HfO2(001) (monoclinic, hydroxylated, bridging OH at 7.6 nm⁻²), F atom (bonded to Si, and to Hf of the surface) of intact adsorbed SiF4, coverage 0.95 per nm² by r2SCAN ΔSCF on r2SCAN+rVV10 geometries (remark: its lab check passed, but had no case like this) → binding energy Eb of the fluorine 1s level with respect to the vacuum level of the surface without adsorbates (calibrated to one measured line) 690.69 eV
SiO2 (amorphous, OH coverage 4.1 nm⁻²), reaction O-H* + O-SnMe(NMe2)2* → (O)2SnMe(NMe2)* + HNMe2 (later ligand exchange; following O-H* + SnMe(NMe2)3 → O-SnMe(NMe2)2* + HNMe2; the grafted Sn is bonded to one O of the surface), 1.45 nm² cell by HSE06-D3(BJ)//r2SCAN+rVV10 with a ωB97M-V cluster correction (remark: r2SCAN+rVV10 missed its lab check on barriers; a higher saddle may lie on the way; one patch of a glass that a learned potential made) → reaction barrier 0.54 eV, transition-state energy relative to the adsorbed products 0.98 eV, overall barrier height including desorption, max(Ej − Ei) over all states i and later states j 1.01 eV
bare amorphous Al2O3, In atom (in C2H6In; bonded to 2 C, and to 2 O of the surface) of reacted InMe3 (split into C2H6In (on O) and CH3 (on Al)), coverage 0.90 per nm² by r2SCAN ΔSCF on r2SCAN+rVV10 geometries (remark: its lab check passed, but had no case like this; one small patch, and a learned potential made the glass; its calibration, in a metal, may not carry over; other products may be lower) → binding energy Eb of the indium 3d5/2 level with respect to the vacuum level of the surface without adsorbates (calibrated to one measured line) 450.45 eV
gaseous InO(OH), name: hydroxooxoindium by G0W0@ωB97X-D3(BJ)//ωB97X-D3(BJ) (remark: not checked against measurements) → vertical ionization energy from occupied level 8 (counted from the HOMO, degenerate levels as one) 27.6 eV, vertical ionization energy from occupied level 9 (counted from the HOMO, degenerate levels as one) 31.4 eV
the reaction Al(CH3)3* → Al(CH3)2* + CH3* on Al/Co-terminated CoAl(110) precovered with 6.6 CH3 per nm², 0.91 nm² cell by r2SCAN+rVV10//rev-vdW-DF2 (remark: the same calculation in rev-vdW-DF2 missed its lab check on clean surfaces' barriers; the layer rearranges into a higher form than its reference, and a lower one may exist; an adsorbed state may be short-lived; only an estimate, as no saddle converged; the slab's lower magnetic state isn't used; DFT didn't follow the whole path) → Ea,rev (from separately adsorbed products) 1.46 eV
GaN, aluminum–calcium complex (Al_Ga–Ca_Ga), charge 0, spin 1/2, about C1 symmetry, nucleus: Ga with 4 N at 1.93 to 1.95 Å, 3.38 Å from the atom with the most spin by PBEsol on HSE06 geometries (remark: the isotropic part lacks core polarization) → A_iso(⁶⁹Ga) -14.8 MHz, Ga-69 dipolar hyperfine constant A_dip (A∥ = A_iso + 2A_dip) 0.57 MHz
substrate-free Hf0.5Zr0.5O2 film 6 cation layers thick, cut parallel to the (101) plane of the tetragonal P42/nmc crystal, indexed on a 3.6 × 3.6 × 5.2 Å cell, Hf and Zr in alternate planes, with 2 H2O taken up on each face, doped with 2 Gd for Hf and 1 O vacancy per 45 Å² cell, dopants in the outermost cation layer at the face with the higher vacuum level before doping by r2SCAN on r2SCAN+rVV10 geometries (remark: not checked against measurements; sensitive to the arrangement of H) → doping-induced change in the vacuum-level step (face with the higher undoped vacuum level minus face with the lower) -1.66 eV
a-GaZnO (Ga:Zn = 1:1), Ga atom (bonded to 4 O at 1.83 to 1.85 Å), defect-free, quenched sample 8 by HSE06 on r2SCAN geometries (remark: such values missed their lab check; a learned potential made the glass) → ⁷¹Ga quadrupole coupling C_Q (eQV_zz/h) -8.4 MHz
vacancy-compensated In-doped Pca2₁ HfO2, In on 6.25% of cation sites and vacancies on 1.56% of O sites, (111) film at +2% biaxial strain, one quasi-random Hf30In2O63 cell, uniform polarization reversal with the polar and spacer layers swapping roles by LDA (remark: not checked against measurements; the band's highest image may be no saddle; another path to the same state is lower) → polarization reversal barrier 100.1 meV per formula unit
AgCl surface with (100) orientation, reaction Ag* + TMEDA(g) → Ag(TMEDA)* (TMEDA = tetramethylethylenediamine) at a top Ag atom (originally bonded to 4 Cl), 1.81 nm² cell by rev-vdW-DF2//r2SCAN+rVV10 (remark: not checked against measurements; the whole slab distorted, so it may not be the real surface) → reaction energy for uptake of the ligand -1.18 eV
Cl adsorbed on clean In0.5Ga0.5As(110), coverage 4.1 nm⁻², 1.46 nm² cell by rev-vdW-DF2//r2SCAN+rVV10 (remark: a rebuilt layer, which a real surface needn't reach; r2SCAN+rVV10 missed its lab check on level shifts; the alloy is an ordered stand-in) → change in the vacuum level from the unmodified surface, with potentials aligned deep in the slab 1.23 eV
interstitial Ir in Si-rich a-SiN:H (13 at.% H), charge 0, mean over cells' lowest sites by HSE06 on r2SCAN geometries (remark: not checked against measurements; the glass is a bond-switching model; an electronic state is unsure) → insertion energy relative to an isolated Ir atom -6.35 eV
bilayer of BiTeCl (Te-Bi-Cl from the bottom) on BiTeCl (Cl-Bi-Te from the bottom) sliding from AcB CbA to AcB AcB stacking, sites lettered from the bottom, anions in capitals by r2SCAN+rVV10 (remark: not checked against measurements) → peak interlayer shear stress (out of AcB AcB stacking) 318 MPa
Si in P63/mmc, hexagonal, hexagonal-diamond structure, in shear on (0001) along [2-1-10], other stresses relaxed by r²SCAN → length of the most stretched Si–Si bond at 0% shear strain 2.351 angstrom, length of the most stretched Si–Si bond at 1.4% shear strain 2.354 angstrom, length of the most stretched Si–Si bond at 3.5% shear strain 2.360 angstrom, length of the most stretched Si–Si bond at 7% shear strain 2.370 angstrom, length of the most stretched Si–Si bond at 10.5% shear strain 2.380 angstrom, length of the most stretched Si–Si bond at 14% shear strain 2.391 angstrom
pristine W(100), one impact of a neutral 25 eV He atom, incident along the normal, on a line that passes 1.86 Å from W at the top and 1.99 Å from W at the top, slab at 0 K by RPBE molecular dynamics (remark: not checked against measurements; the slab relaxed to another structure in this functional; one trajectory, not a mean) → max. target-atom recoil energy 1.98 eV
HF-mediated Ta–O bond scission in the Ta2O5 model cluster TaO(OH)2-OTaO(OH)2 in water, no further explicit waters, etchant at 1 mol/L, a path on which the metal first binds the new group by ωB97M-V/SMD//B3LYP-D4 (remark: this method missed its lab check; includes the metal's uptake of water; the metal may hold too few waters; forms with a further bridge, which can be much lower, were left out) → ΔG of the reactant complex vs. separated reactants (25 °C) -5.7 kJ/mol, Gibbs free energy of the first transition state (Ta-F bond formation and H transfer) relative to the separated reactants at 25 °C -3.1 kJ/mol, Gibbs energy with respect to the infinitely separated reactants of the intermediate with the bond intact and a new group other than water coordinated to the metal at 25 °C -69.6 kJ/mol, free energy of the second transition state (Ta–O bond breaking) relative to the isolated reactants at 25 °C 1.7 kJ/mol, free energy of the product complex with respect to the isolated reactants at 25 °C -12.6 kJ/mol
V_O–2F complex near the interface of m-HfO2(001) on a-SiO2, 1.5 Å into the monoclinic HfO2 from interface 1 by HSE (remark: one site in one model; not checked against measurements) → binding energy (positive if bound) relative to 2 separate atoms of interstitial F 3.4 Å into the monoclinic HfO2 (Fermi level at the CBM of monoclinic HfO2) 2.02 eV
single V atom on free-standing graphene with a six-atom vacancy (one ring removed) whose 6 edge atoms are each terminated by one F by RPBE on r2SCAN+rVV10 geometries (remark: not checked against measurements; a trap on the path costs more to leave; leaving the opening costs more) → ΔE‡ for passage through the sheet, relative to the landing site 0.38 eV
an extra Rh atom in amorphous CaMgSi2O6, charge +2, mean over cells' lowest sites by r²SCAN (remark: a learned potential made the glass) → Bader partial charge of rhodium 1.02 e, net magnetic moment (spin) 1 Bohr magnetons
a-Si3N4 carrying 4.3 F and 4.3 NH per square nanometre, surface Si atom (bonded to 4 N, and to N of the adsorbate; 1.5 Å below the adsorbate-free surface's top heavy atom) beside intact adsorbed aniline, coverage 0.86 per nm² by r2SCAN+rVV10 (remark: one small patch, and a learned potential made the glass; the surface is metastable, as it has a lower form) → min. Si-N bond distance 1.74 angstrom, longest Si–N bond 1.86 angstrom, Si–N bond length to the adsorbate 2.12 angstrom
Ga on Ru's site in amorphous Ru46W28N26, mean over sites by PBEsol on r2SCAN geometries (remark: not checked against measurements; a learned potential made the glass; only 2 sites gave a value) → substitutional energy with respect to bulk gallium and bulk ruthenium -0.35 eV
AlP (F-43m) with Si on 3.12% of the Al sites (7.6×10²⁰ cm⁻³), periodic array of neutral dopants, at the undoped r2SCAN lattice, no spin-orbit coupling by LAK on r2SCAN geometries (remark: not checked against measurements) → penetration of the Fermi level into the conduction band of the impurity-free host with as many electrons in a uniform positive background 0.324 eV
β-Ga2O3, cobalt replacing gallium (Co_Ga), on the 4i site with 6 O neighbours at a mean 2.00 Å by HSE (remark: this method missed its lab check on levels) → luminescence band width at 300 K for capture of an electron by the defect with charge +1 0.59 eV
BeTe in F-43m, cubic, in shear on (111) along [11-2], other stresses relaxed by RPBE → shear stress (true) at 21% applied shear strain 4.89 GPa, shear stress (true) at 24.5% applied shear strain 5.32 GPa, shear stress (true) at 28% applied shear strain 5.67 GPa, shear stress (true) at 31.5% applied shear strain 5.95 GPa, shear stress (true) at 35% applied shear strain 6.18 GPa, shear stress (true) at 38.5% applied shear strain 6.37 GPa
near-interfacial C_i defect in the Al2O3-on-4H-SiC(0001) structure, 3.1 Å into the amorphous Al2O3 from interface 1, the Si face, (0001), of 4H-SiC against Al2O3, bonded to 1 Al + 2 O at charge +2, bonded to 4 Al at charge -4 by HSE (remark: one site in one model; a metastable level; includes a wider rearrangement of the stack; the defect moves or rebonds away from this site; its depth differs with its charge; this method missed its lab check; includes rebonding) → Franck–Condon level for -3 → -2 above the valence band top of 4H-SiC -0.06 eV, Franck-Condon shift in the final state of the -3 → -2 charge transition 1.36 eV, total mass-weighted displacement, -2/-3 7.2 amu^½ Å
vacant O site near the boundary between non-crystalline Y2O3 and non-crystalline SiO2, 4.3 Å into the amorphous SiO2 from interface 1, at a site bonded to 2 Si by r²SCAN (remark: one site in one model; not converged with the cell's size; the same calculation in HSE06 missed its lab check) → (+2/0) charge transition level above the VBM of amorphous Y2O3 0.92 eV
reaction Si3H8* → SiH3SiH2* + SiH3* on Si-terminated MnP-type RhSi(011) (axes b < a < c) precovered with 4.4 CH2CHCH2 per nm², 1.58 nm² cell by optB88-vdW//rev-vdW-DF2 (remark: not checked against measurements; the layer rearranges into a higher form than its reference, and a lower one may exist) → reaction energy at infinite separation of the adsorbed species -0.84 eV
entrance-channel complex of the gas-phase RuCl2(CO)3 + N2H4 → Ru(NH2NH)Cl(CO)3 + HCl protolysis, singlet by PW6B95-D3(BJ)//ωB97X-D3(BJ) (remark: not checked against measurements) → H_rel (298 K, separated reactants as zero) -166.6 kJ/mol
vacancy-compensated Sc-doped Pca2₁ Hf0.25Zr0.75O2, Sc on 6.25% of cation sites and vacancies on 1.56% of O sites, stress-free, one quasi-random Zr23Hf7Sc2O63 cell, lowest unconstrained path found for polarization reversal in 32 formula units by HSE06 on r2SCAN+rVV10 geometries → computed E_gap (at the transition state) 5.43 eV
reaction Al(Me-amd)Cl2* → AlCl2* + Me-amd* on Al/Cu-terminated θ-CuAl2(101), Me-amd: N,N'-dimethylacetamidinate by r2SCAN+rVV10//rev-vdW-DF2 (remark: this method puts whole depositions too far uphill) → reaction energy at infinite separation of the adsorbed species 0.60 eV
NiSi2 in Fm-3m, cubic, interstitial oxygen (O_i) diffusion by RPBE + harmonic transition-state theory on rescaled r2SCAN geometries and vibrations (remark: not checked against measurements) → log10 of the diffusion coefficient in m²/s at 100 °C -18.0, log10 of the diffusion coefficient in m²/s at 400 °C -12.9, log10 of the diffusion coefficient in m²/s at 800 °C -10.5, Arrhenius activation energy Ea of diffusion at 400 °C 0.85 eV, log10 D0 (D0 in m²/s, T = 400 °C) -6.6
NTa2 in P-31m, trigonal, rhodium in an interstitial position (Rh_i) by optB86b-vdW on r2SCAN geometries (remark: not checked against measurements; a lower, disordered structure isn't counted) → Rh defect formation energy (reference: elemental bulk Rh) 5.39 eV